Calculations on KCuSiC (P4mm) with PBEsol yield a mixing energy relative to KCuC2 and KCuSi2 in the P4/mmm structure of 223.8 meV atom⁻¹.